Simulation summary

r2SCAN+rVV10 run on BC35N2 (Cm) finished: E_exf = 23.0 meV/Å^2, exfoliation energy without dispersion correction = 5.9 meV/Å^2
DFT-HSE06 run on Be2B2O5 (Cmc21) finished: magnetic moment per atom = 0.00 μB per atom
DFT-HSE06 run on Cu2HgIn2S5 (Cm) finished: calculated energy band gap = 0.75 eV
r2SCAN+rVV10 run on Zn (P63/mmc) finished: volume per atom = 14.2 Å3/atom